Calculated properties

* Mg2GeO4 (space group I4/mmm), at 16 GPa: GLLB-SC calculated E_gap 6.49 eV [experiment: Mg2GeO4 (spinel, Fd-3m): optical gap = 5.1 eV (film, spectroscopic ellipsometry)]